DFT results

| formula | space group | case | method | remark | density of states within about 0.2 eV of the Fermi energy [states/eV per atom] |
|---|---|---|---|---|---|
| InGe6Te8 | R-3 | 2D form, 1 layer | r2SCAN+rVV10 | - | 0.782 |
| Sc2Ag3 | I4/mmm | - | OFR2 | - | 0.646 |
| MgHf2Ir3 | P4/mmm | - | r²SCAN | doubtful | 0.384 |
| Y4Ir2Pd | R-3m | - | r2SCAN-L | - | 0.509 |
| GaAl3PSb3(11-20) | R3m | 6.4 Å film | GGA-PBEsol | - | 0.162 |
| V3Mo8(100) | C2/m | 14.1 Å film | GGA-PBEsol | - | 0.779 |
| Ir2NiCu2Al5(010) | Amm2 | 6.3 Å film | HSE | - | 0.253 |
| CaYO4(010) | Cm | 5.6 Å film | HSE | - | 0.584 |
| Ta2NbAsP2 | - | thin (010)-oriented layer, about 15 Å thick ({10-10} on the underlying hexagonal axes) | BEEF-vdW | - | 0.370 |
| RhSn2 | I4/mcm | - | LDA | - | 0.403 |
| VSn2Se6 | R-3 | 2D form, 2 layers | TM | not the ground state; doubtful | 0.279 |
| HfPdZn4 | P4/mmm | - | HISS | - | 0.372 |
| LaNi4Ge2(101) | I4/mcm | 13.1 Å film | GGA-PBEsol | - | 0.694 |
| VPtB | Cmcm | - | GGA-PBEsol | - | 0.571 |
| AgCu7(110) | P4/mmm | 9.2 Å film | r2SCAN+D3(BJ) | - | 0.275 |
| Ta2Rh3 | Fdd2 | (100) surface, 9.4 Å film | v2-sregTM | - | 0.913 |